Computed values

With MS2, we obtain for AlInGaB$_{3}$N$_{3}$P$_{3}$ (P3) (remark: doubtful: it includes the strain energy of another functional's geometry) a mixing energy relative to Al$_{2}$GaB$_{3}$N$_{3}$P$_{3}$ and In$_{2}$GaB$_{3}$N$_{3}$P$_{3}$ in the P31m structure of -9.075 meV/atom.